Simulation summary

A Zn atom (bonded to 4 O at 1.91 to 2.13 Å) in amorphous In-Zn oxide (In:Zn = 2:1) (defect-free, quenched sample 2) was studied in r²SCAN (remark: such values missed their lab check; a learned potential made the glass), where its quadrupole coupling C_Q of ⁶⁷Zn equals 24.7 MHz and its field-gradient asymmetry η equals 0.67.
Within r²SCAN, an O atom (bonded to 1 In, 1 Ga and 2 Zn; 2.83 Å from the defect) at an O vacancy (charge 0; the missing O was bonded to 2 In and 2 Zn; nearest metals Zn at 1.6 Å, In at 1.9 Å, In at 2.2 Å, Zn at 2.4 Å and In at 3.5 Å) in amorphous In-Ga-Zn oxide (In:Ga:Zn = 2:1:1) (remark: such values missed their lab check; a learned potential made the glass) is found to have a quadrupole coupling C_Q of ¹⁷O of 2.96 MHz and a field-gradient asymmetry η of 0.80.
Within r2SCAN on r2SCAN+rVV10 geometries, an O atom (bonded to C, and to Si of the surface) of intact adsorbed EtCOOH on bare CoSi2(111), ending in a Si-Co-Si trilayer (coverage 0.91 per nm²) (remark: at best metastable, as a reacted form is lower) is found to have a Bader charge of O (ground state) of -1.36 e, a Bader charge of O (with the core hole, counting its charge) of -0.83 e and an adsorbate's gain of Bader electrons with the core hole (which overstates the charge transfer) of 0.59.
Within harmonic transition-state theory on RPBE//rev-vdW-DF2, the reaction Ir(EtCp)(cod)* → Ir(cyclo[CH2CH2CHCHCH2CHCHCH])(EtCp)* + H* on Al/Ir-terminated IrAl(110) (cod: 1,5-cyclooctadiene) is found to have a log10 of the backward rate constant in s⁻¹ (300 °C, per site at unit coverages) of 8.6 and a log10 of the reaction probability per collision from the gas (300 °C) of -14.1.
Within ωB97M-V with measured sublimation enthalpies and rev-vdW-DF2's formation energy of the solid, the reaction Ni(dmap)2(g) + 2 SiH3Cl(g) → NiSi2(s) + CH3N(CH3)CH2C(CH3)O(g) + CH3CHCH2(g) + CH3NCH2(g) + 2 H2(g) + 2 HCl(g) + H2O(g) (dmap: 1-dimethylamino-2-propoxide) (remark: this method missed its lab check) is found to have a reaction enthalpy at 298 K of 1.29 eV.
fcc Ir(100) with 4.2 × 10¹⁴ O atoms/cm², randomly deposited and annealed (mean over 2 configurations, 118 Å² surface unit cell) was studied in r²SCAN, where its mean Ir-O bond length between added atoms and the substrate equals 1.91 Å.
Within r2SCAN+rVV10, Pca2₁ HfO<sub>2</sub> with Al on 12.5% and Nb on 12.5% of the cation sites (no applied stress, one SQS realization with cell contents Hf<sub>24</sub>Al<sub>4</sub>Nb<sub>4</sub>O<sub>64</sub>) is found to have a volume per cation site of 32.66 Å³ and a mean polar displacement of the anions from their fluorite sites of 0.210 Å.
Within HSE06 ΔSCF on r2SCAN+rVV10 geometries, a surface O atom (bonded to H and Ga, and to In of the adsorbate; donating an H bond to O; 1.7 Å below the adsorbate-free surface's top heavy atom) beside the adsorbed product of the step O-In(NMe2)2* + H2O → O-In(NMe2)(OH)* + HNMe2 (earlier: In(NMe2)3 monomer binds at O-H and loses NMe2 as HNMe2) on amorphous InGaZnO<sub>4</sub> with 6.9 OH groups/nm² (0.86 nm⁻² coverage) (remark: its lab check passed, but had no case like this; one small patch, and a learned potential made the glass; the surface is metastable, as it has a lower form; the product may have lower forms) is found to have a core-level O 1s binding energy (from the vacuum level of the adsorbate-free surface, calibrated to one measured line) of 535.80 eV and a core-level O 1s binding-energy shift (relative to the substrate's own line) of 1.26 eV.
A C atom (in C5MoO5; bonded to O and Mo; one of 2 alike) of the adsorbed product of the step Mo(CO)6 → Mo(CO)5* + CO* on pristine molybdenum (110) substrate (0.89 nm⁻² coverage) was studied in PBEsol ΔSCF on r2SCAN+rVV10 geometries (remark: its lab check passed, but had no case like this; the product may have lower forms), where its core-level C 1s binding energy (from the Fermi level, calibrated to one measured line) equals 285.80 eV.
Zn incorporated on the Li sublattice in ferroelectric LN was studied in DD-RSH-CAM, where its distance from the Zn atom to its nearest neighbour, O (charge +1) equals 2.03 Å, its displacement of the Zn atom from the lattice site (charge +1) equals 0.02 Å, its distance from the Zn atom to its nearest neighbour, O (charge 0) equals 2.04 Å and its displacement of the Zn atom from the lattice site (charge 0) equals 0.03 Å.
The etch step (*O)3Si(SH) + HCl(g) → (*O)2SiCl(SH) + *OH (HCl breaking the Si-O back bond) on (101)-oriented α-cristobalite SiO<sub>2</sub> with 4.9 single surface silanol groups per square nanometer (supercell cross-section 1.63 nm²) was studied in rev-vdW-DF2//r2SCAN+rVV10 (remark: r2SCAN+rVV10 missed its lab check on barriers), where its activation barrier (from the adsorbed state) equals 1.64 eV, its transition-state energy (relative to the separated reactants) equals 1.28 eV and its reverse barrier equals 0.33 eV.
Within RPBE//rev-vdW-DF2, Al(dmap)I2 adsorbed on Al-terminated θ-CuAl2(001) (dmap: 1-dimethylamino-2-propoxide) (remark: the same calculation in rev-vdW-DF2 missed its lab check; some starts fell apart, so it may be short-lived) is found to have an adsorption energy (negative if bound) of -0.63 eV and a formation energy (against Al(s), CH4(g), H2O(g), NH3(g), HI(g) and H2(g)) of 1.75 eV.
gaseous OsCl3 (name: osmium trichloride) was studied in CCSD(T)//ωB97X-D3(BJ) (remark: not checked against measurements), where its vertical ionization energy equals 9.32 eV, its adiabatic ionization energy equals 8.83 eV, its vertical electron affinity equals 2.65 eV and its adiabatic electron affinity equals 3.05 eV.
An O atom (of a hydroxyl; neighbours Zn at 2.02 Å (which has 4 O), Zn at 2.08 Å (4 O), Zn at 2.15 Å (4 O); H at 0.973 Å; 0.97 Å from the defect) at interstitial H (charge -1; as a hydroxyl; nearest metals Zn at 2.4 Å, Zn at 2.4 Å, Zn at 2.4 Å, Ga at 2.9 Å and Zn at 2.9 Å) in amorphous Ga-Zn-O with Ga:Zn = 1:5 was studied in HSE06 ΔSCF on r2SCAN geometries (remark: a learned potential made the glass; metals trap two of the electrons, and in HSE06 such forms are almost never as stable as charge +1; without the cell's charged background, about 0.2 eV higher per unit of positive charge), where its core-level O 1s binding-energy shift (relative to its element's mean in the defect-free film) equals 2.02 eV.
polar orthorhombic (Pca21) ZrO2 ((001) film at +1% biaxial strain, single domain, axis 1 the long one and 3 along the polarization as counted from fluorite) was studied in DFT-LDA (remark: not checked against measurements), where its elastic constant C11 equals 366 GPa, its elastic constant C22 equals 385 GPa, its elastic constant C33 equals 355 GPa, its elastic constant C23 equals 124 GPa, its elastic constant C13 equals 114 GPa and its elastic constant C12 equals 140 GPa.
Hf<sub>0.5</sub>Zr<sub>0.5</sub>O<sub>2</sub>:Ca (Pca2₁, 3.12% cation-site substitution, 1.56% of O sites vacant for charge balance) ((001) film, -2% epitaxial strain, one Zr<sub>16</sub>Hf<sub>15</sub>CaO<sub>63</sub> SQS supercell) was studied in r2SCAN+rVV10, where its volume per cation site equals 32.79 Å³, its mean polar displacement of the anions from their fluorite sites equals 0.288 Å and its mean in-plane stress (positive if tensile) equals -9.8 GPa.
the gas-phase reaction PF3 → PF2 + F was studied in a collision-limit estimate on PBE0-D3(BJ) (remark: not checked against measurements), where its log10 of an upper bound on the high-pressure rate constant in s⁻¹ (200 °C) equals -40.5, its log10 of an upper bound on the high-pressure rate constant in s⁻¹ (300 °C) equals -30.3 and its log10 of an upper bound on the high-pressure rate constant in s⁻¹ (400 °C) equals -23.2.
Within r2SCAN+rVV10, BF<sub>3</sub> adsorbed on the clean Ni(111) surface (undissociated, 1.20 molecules/nm²) is found to have a deformation energy of the surface of 0.00 eV, a deformation energy of the adsorbate of 0.01 eV, an interaction energy of the deformed adsorbate and surface of -0.32 eV, a nonlocal dispersion term of the adsorption energy of -0.19 eV, a zero-point energy change on adsorption of 0.00 eV and a highest harmonic wavenumber of the adsorbate of 1421 cm-1.
Within PBEsol at r2SCAN's lattice, a vacancy of O next to interstitial H in HfZrO4 (space group Pc) (polar orthorhombic phase, Hf and Zr in alternate (001) planes, charge +1, at a 3-fold site of O, C1 symmetry, local vibrational mode: the 2nd highest of 3) (remark: the H fills the vacancy; the structure may be metastable in r2SCAN) is found to have a harmonic wavenumber of 939 cm-1.
Within RPBE ΔSCF on r2SCAN+rVV10 geometries, a C atom (bonded to 3 H and N; one of 8 alike) of intact adsorbed Hf(NMe2)4 on bare NiAl(110) (coverage 1.08 per nm²) (remark: its lab check passed, but had no case like this) is found to have a core-level C 1s binding energy (from the Fermi level, calibrated to one measured line) of 285.34 eV.
Within B2GP-PLYP-D3(BJ)//ωB97X-D3(BJ), gaseous Ta(OH) (name: hydroxotantalum) (remark: not checked against measurements; spin-contaminated; a ground state's spin is unsure) is found to have an adiabatic ionization energy of 6.78 eV.
Substitutional B in silicon (under the most favourable growth conditions for the dopant, Δμ_B = -0.06 eV and Δμ_Si = 0 eV relative to the elemental phases) was studied in r2SCAN with HSE06 band edges + a hydrogenic model with r2SCAN's band mass (remark: not checked against measurements), where its formation energy with Fermi level at valence band top (charge 0) equals 1.29 eV.
Within HSE06 on r2SCAN+rVV10 geometries, wz-AlN with V_N at the 180° DW on (10-10) (IDB* (zigzag), biaxial (0001) strain of +4%, defect charge state +1, areal density on the wall 1/(94 Å²), wall motion with no bowing or kinks allowed) (remark: not checked against measurements; uncorrected for its images' field, which can attract the wall) is found to have a barrier for the wall to step through the defect (easier direction) of 1.731 eV, a barrier for the wall to step through the defect (harder direction) of 1.901 eV, a highest overall climb for the wall to pass the defect (easier direction) of 2.125 eV and a highest overall climb for the wall to pass the defect (harder direction) of 2.138 eV.
the gas-phase ion-pair formation e⁻ + TiCpF2 → TiCpF⁺ + F⁻ + e⁻ was studied in B2GP-PLYP-D3(BJ)//ωB97X-D3(BJ) (remark: not checked against measurements), where its thermochemical threshold energy at 0 K equals 9.20 eV.
the aqueous conversion of [Al(C4H4O6)(H2O)4]⁺ (octahedral, singlet, ligand bound by 1 alcohol O and 1 carboxyl O, protonated at alcohol O and carboxyl O) to [Al(C4H4O6)(H2O)5]⁺ (octahedral, singlet, ligand bound by 1 carboxyl O, protonated at alcohol O ×2) (balanced by liquid water; ligand, in any protonation state: L-tartrate) was studied in PBE0-D3(BJ)/SMD//B3LYP-D4 with no outer waters (remark: not checked against measurements), where its standard Gibbs energy change at 25 °C equals 19.6 kJ/mol.
Within ωB97M(2)//PBE0-D3(BJ), the gas-phase reaction ZrCl4(SMe2) → ZrCl4 + Me2S (remark: not checked against measurements) is found to have a bond dissociation enthalpy at 298 K of 75.8 kJ/mol.
Within harmonic transition-state theory on r2SCAN+rVV10//rev-vdW-DF2, the dissociation of adsorbed CH<sub>3</sub>OH into adsorbed CH<sub>3</sub> and OH on Si-terminated C49 TiSi<sub>2</sub>(021) (lattice parameters a < c < b) (remark: the same calculation in rev-vdW-DF2 missed its lab check on barriers; a structure isn't fully relaxed; a lower path, on which other bonds change too, may exist) is found to have a log10 of the forward rate constant in s⁻¹ (200 °C) of 8.6, a log10 of the forward rate constant in s⁻¹ (300 °C) of 9.5, a log10 of the forward rate constant in s⁻¹ (400 °C) of 10.1, a log10 of the backward rate constant in s⁻¹ (300 °C, per site at unit coverages) of -12.1 and a log10 of the reaction probability per collision from the gas (300 °C) of -1.9.
Within r2SCAN ΔSCF, an In atom (with a share of the trapped electrons; neighbours O at 2.05, 2.18, 2.25, 2.29 and 2.35 Å; nearest metal In at 2.99 Å; 1.94 Å from the defect) at an O vacancy (charge 0; the missing O was bonded to 3 In and 1 Zn; nearest metals In at 1.9 Å, In at 2.2 Å, Zn at 2.3 Å, In at 2.3 Å and Zn at 3.2 Å) in amorphous phase of In-Ga-Zn-O with 4:2:3 cation stoichiometry (remark: not checked against measurements; a learned potential made the glass; it may ionize in a larger cell) is found to have a core-level In 3d binding-energy shift (relative to its element's mean in the defect-free film) of -0.69 eV.
Within detailed balance with unit sticking on rev-vdW-DF2, AlBr<sub>3</sub> on Al/Sc-terminated Al<sub>3</sub>Sc(111) (remark: this method missed its lab check on binding energies) is found to have a log10 of the desorption rate constant in s⁻¹ (200 °C) of -4.7, a log10 of the desorption rate constant in s⁻¹ (300 °C) of -1.1 and a log10 of the desorption rate constant in s⁻¹ (400 °C) of 1.4.
B bound to the Ni vacancy in trinickel aluminide (space group Pm-3m, #221) was studied in PBEsol on rescaled r2SCAN geometries (remark: not checked against measurements; run without spin, though r2SCAN would give the crystal moments), where its log10 of the vacancies per host atom needed to trap half of the B (100 °C) equals -6.7, its log10 of the vacancies per host atom needed to trap half of the B (400 °C) equals -4.3 and its log10 of the vacancies per host atom needed to trap half of the B (800 °C) equals -3.1.
The (102) face of Rh<sub>2</sub>Si (space group Pnma, #62) (outer planes as cut: Rh/Rh/Si/Si at depths of 0.0/0.5/0.7/0.9 Å, axes: 5.5 × 3.9 × 7.4 Å) was studied in optB88-vdW//rev-vdW-DF2 (remark: not checked against measurements), where its work function equals 4.97 eV.
the gas-phase dissociation CHCl=CHCl → CHClCCl + H (parent molecule: (Z)-1,2-dichloroethylene) was studied in CCSD(T)//ωB97X-D3(BJ) (remark: not checked against measurements), where its bond dissociation energy at 0 K equals 4.66 eV.